DFT results

Calculations on AlAsO₄ (aluminum arsenate) [P2₁/c, no. 14] with DFT-HSE06 yield a calculated smallest valence-to-conduction band separation at the same k-point of 3.96 eV and a calculated band gap with SOC of 3.96 eV.
With DFT-r2SCAN, we obtain for As₄BeGa₂Sn [Pmn2₁, no. 31] a formation energy of -0.3 eV per atom.
With r2SCAN+rVV10, we obtain for Mg₂P₄SiSn [Pc, no. 7] a ρ of 2.91 g/cm3, a formation energy with respect to competing phases of 3 meV/atom and a cohesive energy Ec of 3.72 eV per atom.
Calculations on NaTi5O4 [R-3m] with r2SCAN+rVV10 yield a maximum magnetic moment on an individual atom of 0.74 μB, a μ0M of 0.00 T, an absolute value of the spin polarization at EF of 0.00 % and a magnetic energy difference ΔE = E_other − EFM (lowest-energy other order) of -35 meV per magnetic atom.
Calculations on Na₄O₅Pt [I4/m, no. 87] with DFT-r2SCAN yield a bulk elastic modulus of 56 GPa.
With DFT-HSE06, we obtain for F₇H₁₂N₃O₆Ti₄ [C2, no. 5] a calculated electronic band gap of 3.6 eV.
With DFT-r2SCAN, we obtain for AsSSc [Pnma, no. 62] a bulk elastic modulus of 54 GPa.
Calculations on F₆TiTl₂ [R-3m, no. 166] with DFT-HSE06 yield a calculated smallest valence-to-conduction band separation at the same k-point of 5.89 eV, a ρ of 5.72 g/cm3 and a formation energy with respect to competing phases of 7 meV/atom.
With DFT-r2SCAN, we obtain for Ti19N21 [Cm] a ρ of 5.07 g/cm3, a formation energy with respect to competing phases of 44 meV/atom, a cohesive energy Ec of 6.58 eV per atom and an electronic DOS g(EF) of 0.31 per eV per atom.
Calculations on CrFePt₂ [I4/mmm, no. 139] with DFT-r2SCAN yield a net spin moment of 0.1 Bohr magnetons per atom.
Calculations on HfO₄Sn [P2/c, no. 13] with r2SCAN+rVV10 yield a formation energy of -2.9 eV per atom.
Calculations on In₅Rh₃SiTe [Fmm2, no. 42] with DFT-PBEsol yield a bulk elastic modulus of 112 GPa.